First-principles data

Cd<sub>2</sub>STe (R3m, No. 160), (11-20) surface plane, 6.5 Å film by r2SCAN → surface energy γ 0.3 J m⁻²
InZr<sub>2</sub>N MAX phase, Si substitutional on In (SiIn), 1 in 8 by r²SCAN+SOC → substitution energy 0.4 eV